Calculated properties

Q: What does DFT (r2SCAN) give for hexagonal AlTi₂N (space group P6₃/mmc) (Mₙ₊₁AXₙ structure, (0001) plane sheared along [11̄00], remaining stresses relaxed to zero)?
A: The strain along the plane normal under 1.4% shear is 0.0 %, the strain along the plane normal under 3.5% shear is 0.1 %, the strain along the plane normal under 7% shear is 0.6 %, the strain along the plane normal under 10.5% shear is 1.2 %, the strain along the plane normal under 12.2% shear is 1.5 % and the strain along the plane normal under 12.7% shear is 1.6 %.